| Compound | Space group | System | Method | Result |
|---|---|---|---|---|
| Cu3TaAs2I2 | Cmm2 | +1.5% biaxial strain in the (010) plane, other dimensions held | GGA-PBEsol | mean distance to the nearest neighbour 2.463 Å; shortest distance from Cu to its first shell of neighbours 2.390 Å |
| ZnCdP2S6 | - | atomically thin sheet, +1% biaxial strain in its plane | GGA-PBE | mean distance to the nearest neighbour 2.181 Å; height between the outermost atoms 3.302 Å; shortest distance from S to its first shell of neighbours 2.055 Å; longest distance from S to its first shell of neighbours 2.055 Å |
| VS2 | - | sheet, +2% biaxial strain in its plane | GGA-PBE | mean distance to the nearest neighbour 2.390 Å; height between the outermost atoms 2.961 Å; shortest distance from V to its first shell of neighbours 2.390 Å; longest distance from V to its first shell of neighbours 2.390 Å |
| SrFCl | P4/nmm | on the lattice of BaFCl | GGA-PBE | mean distance to the nearest neighbour 2.849 Å; mean distance from the Sr site to its 4 nearest neighbours 2.603 Å |
| Sr2TiSnO6 | P4/mmm | on the lattice of Ba2TiSnO6 | GGA-PBE | mean distance to the nearest neighbour 2.192 Å; mean distance from the Sr site to its 12 nearest neighbours 2.900 Å |
| orthorhombic PtSi | Pnma | +3% uniaxial strain along [001], other dimensions held | GGA-PBEsol | mean distance to the nearest neighbour 2.434 Å; shortest distance from Pt to its first shell of neighbours 2.434 Å; longest distance from Pt to its first shell of neighbours 2.972 Å |
| TaW3C2 | P63/mmc | -2.25% biaxial strain in the (10-10) plane, other dimensions held | GGA-PBEsol | mean distance to the nearest neighbour 2.208 Å; shortest distance from C to its first shell of neighbours 2.066 Å; longest distance from C to its first shell of neighbours 2.157 Å |
| MnFe2Pd3Ni6 | Pmm2 | +2.4% biaxial strain in the (001) plane, other dimensions held | GGA-PBEsol | mean distance to the nearest neighbour 2.574 Å; shortest distance from Mn to its first shell of neighbours 2.615 Å; longest distance from Mn to its first shell of neighbours 2.642 Å |
| In2Al4AsPSb4 | P3m1 | +1.12% shear strain between [1-100] and [11-20] | GGA-PBE | mean distance to the nearest neighbour 2.615 Å; shortest distance from As to its first shell of neighbours 2.597 Å; longest distance from As to its first shell of neighbours 2.676 Å |
| ScTi2V | Pmm2 | on the lattice of ScHf2V | GGA-PBE | mean distance to the nearest neighbour 2.931 Å; mean distance from the Ti site to its 12 nearest neighbours 3.088 Å |
| HfTiW2Mo2 | Imm2 | on the lattice of HfZrW2Mo2 | GGA-PBEsol | mean distance to the nearest neighbour 2.811 Å; mean distance from the Ti site to its 16 nearest neighbours 3.160 Å |
| BaHg | Pm-3m | on the lattice of SrHg | GGA-PBEsol | mean distance to the nearest neighbour 3.395 Å; mean distance from the Ba site to its 8 nearest neighbours 3.395 Å |
| Co3Pd | Imm2 | -3.6% biaxial strain in the (010) plane, other dimensions held | GGA-PBEsol | mean distance to the nearest neighbour 2.437 Å; shortest distance from Pd to its first shell of neighbours 2.436 Å; longest distance from Pd to its first shell of neighbours 2.526 Å |
| hexagonal La2O3 | P-3m1 | +3% biaxial strain in the (0001) plane, other dimensions held | GGA-PBEsol | mean distance to the nearest neighbour 2.477 Å; shortest distance from O to its first shell of neighbours 2.406 Å; longest distance from O to its first shell of neighbours 2.763 Å |
| InGaP2 | P-4m2 | on the lattice of InGaAs2 | GGA-PBEsol | mean distance to the nearest neighbour 2.513 Å; mean distance from the P site to its 4 nearest neighbours 2.546 Å |
| pre-perovskite PbTiO3 | I4/m | +3.6% biaxial strain in the (001) plane, other dimensions held | r²SCAN | mean distance to the nearest neighbour 1.925 Å; shortest distance from Ti to its first shell of neighbours 1.787 Å; longest distance from Ti to its first shell of neighbours 1.963 Å |